V₃W₄N₇ (P3m1, No. 156), -0.8% uniaxial strain along [0001]
functional: DFT-PBEsol
computed band gap: 0.00 eV

ZrN (Fm3̄m, No. 225), on the lattice of TiN
functional: vdW-DF-cx
computed band gap: 0.00 eV
observed: unstrained ZrN (NaCl type, Fm-3m): band gap = 0 eV (a metal, no gap)